MoCoGa (F-43m); MACE-MPA-0 (machine-learned potential); compression modulus: 187 GPa
Zr5TaZn4 (P4/mmm); MACE-MPA-0 (machine-learned potential); compression modulus: 106 GPa
La3SnSb2 (Immm); DFT (PBEsol); compression modulus: 55 GPa
NbCu2Zn3 (P4/mmm); DFT (PBEsol); compression modulus: 147 GPa
cubic antiperovskite Sr3SnO; DFT (PBEsol); compression modulus: 49 GPa
BeZnTe2 (Pmc21); DFT (PBEsol); compression modulus: 55 GPa
BaPdIn (P-62m); SevenNet-0 (machine-learned potential); compression modulus: 38 GPa
RbTlAu2I4 (I222); PET-MAD-S 1.6 (machine-learned potential); compression modulus: 11 GPa
CaNi4Sb2 (P42/mnm); MACE-MPA-0 (machine-learned potential); compression modulus: 106 GPa
YSeS (P1); SevenNet-0+D3(BJ) (machine-learned potential); compression modulus: 63 GPa
Ta3V3Nb (R-3); PET-OMat-S (machine-learned potential); compression modulus: 171 GPa
Mg12S10TeSe (C2); PET-OMAD-S (machine-learned potential); compression modulus: 53 GPa